* V₄Al₅ in I4/mmm: r2SCAN+rVV10 V/N 14.2 Å³ per atom
* BaPt₂As₂ in I4/mmm, (100)-oriented surface, 8.9 Å thin film: HSEsol (remark: doubtful) WF 4.03 eV
* Fe₅Ga₂Al in I4/mmm: MS-PBEl electronic density of states near the Fermi level (within about 0.4 eV) 0.821 states/eV per atom, spin polarisation near the Fermi level -36.11 %, largest atomic spin magnetic moment 2.496 μB
* RbNaPb₂As₂ in P3m1, (112̄0)-oriented surface, 6.4 Å thin film: r2SCAN meta-GGA ionization potential (IP) 3.61 eV
* LaInZnTe₃ in P2₁/m: HSE06 hybrid DFT electron band mass 0.23 m_0
* AgGeSiP₃ in Cm, (010)-oriented surface, 3.8 Å thin film: r2SCAN meta-GGA ⟨d_NN⟩ 2.240 Å, slab thickness between the outermost nuclei 2.462 Å, shortest nearest-neighbor distance 2.171 Å
* NiCuZnAl in F4̄3m: DFT-LDA electronic density of states near the Fermi level (within about 0.2 eV) 0.327 states/eV per atom, mean Fermi speed 9.318 10⁵ m/s
* LaSnO in P4/nmm, (100) surface, 4.0 Å film: HSE06 hybrid DFT calculated bandgap 0.00 eV
* Be2CuGaSe4 in I-42m: TASK electron band mass 0.45 m_0
* Hf₂ZnC in P6₃/mmc, point defect B_C, substituted fraction x = 1/8: DFT (PBEsol) substitution energy 1.31 eV
* Hf₄BiAsP₂ in P6̄m2, point defect Ta_Hf (3-fold site), substituted fraction x = 1/16: PET-OMat-S (machine-learned potential) substitution energy 1.33 eV
* LaTiO₃ in C2/m, (001)-oriented surface, 5.8 Å thin film: HSE06 hybrid DFT CBM depth below vacuum 2.37 eV
* Ba₂Au₄Zn₃Ga in P4̄m2, point defect Au_Zn[0] (5-fold site), supercell size: 30 atoms, reference: pure elements: rev-vdW-DF2 (remark: doubtful: it includes the strain energy of another functional's geometry) E_f 0.07 eV
* cubic Rb₂TiF₆ in Fm3̄m, point defect O_F, substituted fraction x = 1/24: DFT (PBEsol) a-axis lattice constant 8.605 Å, average distance from the dopant site to its nearest neighbor 1.898 Å, volume change per atom 0.394 %
* Mg₂RhAu₄ in I4/mmm, point defect V_Rh[0], simulation box of 28 atoms: r2SCAN meta-GGA mean radial shift ⟨Δr⟩ of the defect's first neighbours (negative if inward) -0.018 Å, largest displacement of a host atom 0.026 Å
* SrY₂F₈ in P4/mmm, point defect Fᵢ[0], supercell size: 33 atoms, reference: pure elements: r2SCAN meta-GGA (remark: doubtful) E_f 0.58 eV